First-principles data

With r2SCAN, we obtain for Sc2ZrNbN5 (P-1) (no spin) a volume of 12.5 Å³ per atom.

Calculations on ThVO4 (Cmc2_1) with HSE06 yield a volume of 11.9 Å³ per atom.

With r2SCAN, we obtain for TiNbFe2Ru2Sn2 (P-4m2) a volume of 15.2 Å³ per atom.

With r²SCAN+rVV10, we obtain for Fe2HfSe4 (P-1) a volume of 23.3 Å³ per atom.

Calculations on NaPb3PmO5 (P-6) with r2SCAN yield a volume of 20.9 Å³ per atom.

Calculations on Ti2TaS5 (P-1) with r²SCAN+rVV10 yield a volume of 18.2 Å³ per atom.

Calculations on Sc8As2S15 (P-1) (nonmagnetic calculation) with r²SCAN+rVV10 yield a volume of 21.1 Å³ per atom.

Calculations on Co2Sb2O5 (P-1) with r²SCAN+U+rVV10 yield a volume of 15.4 Å³ per atom.